## Sn2Pt2Ba in I4/mmm
HSE06 results
remark: without LO-TO splitting
top optical phonon: 173 cm⁻¹

## SrMg2As2O8 in R-3
MACE-MPA-0 (machine-learned potential) results
lowest optical phonon at the zone centre (negative if imaginary): -27.58 cm⁻¹

## Y2LaNC2 in P-3m1
r2SCAN+SOC results
calculated band gap: 0.00 eV

## Ga2LuYTe6 in Cm
HSE06+D3(BJ) results
calculated band gap: 0.95 eV

## B5N2SbPAs in Cm
r2SCAN results
mean distance from P to its 4 nearest neighbours: 1.973 Å
mean distance from Sb to its 4 nearest neighbours: 2.190 Å

## B3N2P in I-4m2
PBEsol results
bulk modulus: 274 GPa

## TaWSi2C4 in P3m1
LDA results
density of states within about 0.2 eV of the Fermi level: 0.315 states/eV per atom

## rhombohedral WS2, under an applied pressure of 1.5 GPa
HSEsol results
calculated smallest direct gap: 2.361 eV
experimental value: WS2 (3R, R3m) at ambient pressure: smallest direct gap 2.06 eV (77 K, A exciton transition energy, exciton binding not added)

## MoLa6O12 in R-3, +1.5% (10-10) biaxial strain
PBEsol results
energy relative to the unstrained cell: 4.293 meV/atom
mean in-plane stress, positive in tension: 2.864 GPa

## α-V2O5 in Pmmn, +0.75% shear strain between [010] and [100]
r2SCAN results
lowest optical phonon at the zone centre (negative if imaginary): 66.13 cm⁻¹
mean electronic relative permittivity: 5.010
long-wavelength refractive index (mean over directions): 2.238
experimental value: unstrained V2O5 (Pmmn): electronic permittivity 4, refractive index 2.42

## GaIn4P4As in I-4m2, under an applied pressure of 1 GPa
GFN1-xTB (tight binding) results
remark: without LO-TO splitting
top optical phonon: 370 cm⁻¹

## SnCdAg2S2Se2 in Fmm2
r2SCAN results
remark: without LO-TO splitting
top optical phonon: 318 cm⁻¹